Simulation summary

With LDA, we obtain for hexagonal Ti₂RuPdGa₂ (P-6m2) (at 12 GPa) an electronic density of states near the Fermi level (within about 0.2 eV) of 0.549 states/eV per atom.